Computed values

At the r2SCAN+D3(BJ)-ATM level, K2CaHfS4 in P2/m, No. 10 shows an E_f of -1.99 eV/atom.
According to DFT (PBEsol), SrZnPdGe2 in I-4m2, No. 119 has an E_f of -0.59 eV/atom.
At the PET-MAD-S 1.6 (machine-learned potential) level, RbCsSc2S4 in P-6m2, No. 187 shows an E_f of -2.02 eV/atom.
According to r2SCAN+D3(BJ), AcScWO6 in P312 has an E_f of -3.27 eV/atom.
According to HSE06 hybrid DFT, HfZrPb in P4/nmm, No. 129 has an E_f of -0.21 eV/atom.
At the r2SCAN meta-GGA level, VPtAl2 in P4/mmm, No. 123 shows an E_f of -0.68 eV/atom.
At the DFT (PBEsol) level, Cd2ZnHgTe4 in Pm, No. 6 shows an E_f of -0.31 eV/atom.
At the r2SCAN meta-GGA level, Mg2CdHgZnSe5 in Cm, No. 8 shows an E_f of -0.95 eV/atom.
At the GAM level, Sr2CaZn2P4 in C2/m shows an E_f of -0.48 eV/atom.
According to PBEsol+SOC, SrMgAl2Ge2 in P-3m1, No. 164 (remark: doubtful: it includes the strain energy of another functional's geometry) has an E_f of -0.30 eV/atom.
According to r2SCAN meta-GGA, AgTi2As3 in P-4m2, No. 115 has an E_f of -0.51 eV/atom.
According to r2SCAN meta-GGA, CuAu2Zn in I-4m2, No. 119 has an E_f of -0.14 eV/atom.
According to HSE06 hybrid DFT, Pd3Pt3GeSi2 in P-6, No. 174 (remark: doubtful: it includes the strain energy of another functional's geometry) has an E_f of -0.84 eV/atom.
At the PET-OMat-S (machine-learned potential) level, HfRuRhGa in F-43m, No. 216 shows an E_f of -0.80 eV/atom.
At the r2SCAN meta-GGA level, SrRu2Ga3 in P6/mmm shows an E_f of -0.34 eV/atom.
At the DFT-LDA level, NbNi2In in P4/mmm, No. 123 shows an E_f of -0.18 eV/atom.
At the DFT-LDA level, LaScNiCu in Amm2, No. 38 shows an E_f of -0.25 eV/atom.
According to PET-OMat-S (machine-learned potential), Ir2Cd3 in P-3m1, No. 164 has an E_f of 0.23 eV/atom.
At the DFT-LDA level, Si2GeSSe5 in P3m1 shows an E_f of -0.32 eV/atom.
According to DFT (PBEsol), Cd4SSeTe2 in P3m1, No. 156 has an E_f of -0.46 eV/atom.
At the r2SCAN meta-GGA level, TaVB4 in Immm, No. 71 shows an E_f of -0.72 eV/atom.
According to DFT-LDA, Na2HgSe2 in I4/mmm, No. 139 has an E_f of -0.68 eV/atom.
According to RPA@r2SCAN, MoRuRhSi in I4/mmm, No. 139 has an E_f of -0.42 eV/atom.
At the SOGGA level, BeCd2ZnTe4 in R3m, No. 160 shows an E_f of -0.27 eV/atom.